First-principles data

Formula, Space group, Case, Theory, Remark, Result, measured
trigonal SrZn2P2, P-3m1, "(11-20) surface plane, 8.1 Å slab", r2SCAN, -, surface energy per unit area 0.7 J m-2, -
monoclinic ZrTi3V2Si6, Pm, "neutral zirconium-on-titanium antisite (next to 8 Si, 2 Ti and 2 Zr), cell size N_atoms = 24", r2SCAN, -, mean outward relaxation of the nearest neighbours around the defect 0.043 Å; maximum displacement of a host atom from its unrelaxed position 0.104 Å, -
hexagonal TaRu3, P63/mmc, "neutral tantalum vacancy, 24-atom simulation cell, Ru-rich chemical potentials", TM, doubtful: it includes the strain energy of another functional's geometry, energy of formation 3.6 eV, -
scheelite-type CaMoO4, I41/a, "lead atom occupying a molybdenum lattice site, 1/8 substitution", DD-r2SCANH, -, calculated occupied-unoccupied gap 1.885 eV; total spin magnetic moment of the cell 2 μB; highest spin magnetic moment among all atomic sites 0.760 μB, -
hexagonal Mo2Ru3Ni3, P-6m2, -, MS0, -, DOS within ~0.4 eV of E_F 0.783 states/eV per atom, -
rhombohedral LaYBi2, R-3m, -, PBEsol, -, DOS within ~0.4 eV of E_F 0.191 states/eV per atom, -
tetragonal CrBr2, P42/mnm, "(001) surface plane, 7.5 Å slab", PBEsol+U, -, highest spin magnetic moment among all atomic sites 3.950 μB, -
TaCrAlC, P63mc, "(10-10) surface, 12.9 Å film", r2SCAN, -, mean nearest-neighbour (NN) spacing 2.190 Å; slab thickness between the outermost nuclei 11.91 Å; smallest interatomic separation 1.958 Å, -
triclinic Ti2Nb8Ge3Si3, P1, "neutral titanium-on-silicon antisite (site 1 of 2), cell size N_atoms = 32", HSE06, -, DOS within ~0.4 eV of E_F 0.490 states/eV per atom, -
tetragonal PbClI, P4/nmm, -, PBEsol, -, E_form -1.0 eV atom⁻¹, -
cubic IrPt3, Pm-3m, "neutral iridium vacancy, 32-atom simulation cell, Ir-rich chemical potentials", HSE06, doubtful: it includes the strain energy of another functional's geometry, energy of formation 0.6 eV, -
MgPt5P, P4/mmm, "Ag substituting for Mg, 1 in 4", SOGGA, -, substitution energy E_sub 2.9 eV, -
TlCl, Fm-3m, "(001) surface, 12.7 Å film", PBEsol, -, "calculated direct gap E_g,dir 2.764 eV", bulk TlCl (Pm-3m): smallest direct gap = 3.42 eV
hexagonal Ca3Mg4, P63/m, -, LDA, -, DOS within ~0.4 eV of E_F 0.835 states/eV per atom, -
rhombohedral Zn7S6Te, R3m, "neutral zinc vacancy (site 6 of 7), 42-atom host supercell, chemical potentials taken from the elemental phases", PBEsol, -, energy of formation 2.3 eV, -
monoclinic Co5Ni4Cu2Ag, Cm, -, BEEF-vdW, doubtful: it includes the strain energy of another functional's geometry, E_form 0.2 eV atom⁻¹, -